Calculated properties

thermal ALD of Ru on Ru(10-11) from RuCp2, then O2, doses: 10 Pa for 2 s then 100 Pa for 10 s, with 5 s purges
functional: a mean-field microkinetic model on RPBE//rev-vdW-DF2 (worse than guessing on published processes)
remark: this model missed its lab check; the model has no sink for the precursor's carbon, so any that stays limits growth; saturation is unsure, as dense layers rebuild the surface; no growth of Ru, with solid RuO2 favoured; that may be false, as this functional puts deposition too far uphill
net Ru growth per cycle (100 °C): 0.00 atoms/nm²
net Ru growth per cycle (200 °C): 0.00 atoms/nm²